Simulation summary

Pb on Ga's site in wurtzite GaN [P63mc] (charge 0, spin 1/2, about C3v symmetry, nucleus: Ga with 4 N at 1.92 to 1.96 Å, 3.96 Å from the atom with the most spin, mean of 6 alike) was studied in r2SCAN on HSE06 geometries (remark: the sign means little, as η is near 1), where its ⁶⁹Ga quadrupolar coupling constant C_Q equals -5.77 MHz.